Task: estimate the LDA (VWN) result for rhombohedral RhPt (space group R-3m, No. 166).
Answer: density of states within about 0.4 eV of the Fermi level 1.544 states/eV per atom

Q: What does DFT-PBEsol give for a neutral In-on-Sb antisite (site 1 of 2) in trigonal In3PSb2 (space group P3m1, No. 156) (24-atom cell, from the pure elements) (remark: doubtful: it includes the strain energy of another functional's geometry)?
A: The defect formation energy is 1.19 eV.

Task: estimate the r2SCAN+D4 result for a sheet of rhombohedral BiSbTe3 (space group R3m, No. 160) (1 layer) (remark: doubtful: it includes the strain energy of another functional's geometry).
Answer: energy of formation -0.14 eV/atom

Task: estimate the PBE+D3(BJ) result for CdZnCl4 (space group C2/m).
Answer: calculated band gap 3.65 eV

Q: What does DFT-PBE give for hexagonal SnGe(10-10) surface (space group P63/mmc, No. 194) (10.7 Å film) (remark: doubtful)?
A: The surface energy is 0.41 J/m2.

Q: What does AM05 give for orthorhombic In3P2Sb(010) surface (space group Imm2, No. 44) (19.4 Å film)?
A: The ionization energy is 4.45 eV.

As measured, SrSnO3 (perovskite, Pnma) has a density of 6.434 g/cm³ (from unit-cell volume).
Task: estimate the DFT-PBE result for cubic perovskite strontium stannate.
Answer: lattice constant a 4.101 Å, density 6.123 g/cm³, mean distance to the nearest neighbour 2.220 Å and mean distance from Sn to its 6 nearest neighbours 2.051 Å

Q: What does DFT-PBEsol give for a neutral Zr vacancy (site 1 of 2) in Zr3HfO8 (space group Amm2) (24-atom cell)?
A: The mean outward shift of the defect site's first shell of neighbours is 0.055 Å and the largest shift of a host atom is 0.303 Å.